1. Si(110), with one H on each top Si atom versus amorphous HfO2 with 6.7 OH per nm², initial uptake of MoO2Cl2 with no inhibitor, precursor gas at 10 Pa: transition-state theory on r2SCAN+rVV10 (no better than guessing on published processes) (remark: this method missed its lab check on sticking probabilities; first steps on ideal surfaces, not a film's selectivity; one patch of a glass that a learned potential made; this approach missed its lab check on selectivity; uptake on H-terminated Si(110) is rough) log10 of the uptake rate on H-terminated Si(110) over that on HfO2 (250 °C) -10.6, log10 of the uptake rate on H-terminated Si(110) over that on HfO2 (400 °C) -9.2, log10 of the uptake rate on H-terminated Si(110) over that on HfO2 (550 °C) -8.2